IrO2 [P4_2/mnm], rutile-type structure, in tension along [001], other stresses relaxed
functional: r2SCAN meta-GGA
remark: run without spin, though a magnetic state lies lower at the highest stress; past the first instability in r2SCAN
distance between the Ir-O neighbours that the load stretches most (at 15% tensile strain): 2.143 Å
distance between the Ir-O neighbours that the load stretches most (at 17.5% tensile strain): 2.177 Å
distance between the Ir-O neighbours that the load stretches most (at 20% tensile strain): 2.212 Å